Computed values

[HSE06] magnesium oxide, Na-Ti pair (Na_Mg–Ti_Mg), charge 0, spin 1/2, about Cs symmetry, nucleus: Mg with 6 O at 2.08 to 2.13 Å, 2.98 Å from the atom with the most spin, mean of 2 alike (remark: the isotropic part lacks core polarization): ²⁵Mg Fermi contact term a_iso = -0.45 MHz, ²⁵Mg axial hyperfine parameter b (A∥ = a + 2b) = -0.16 MHz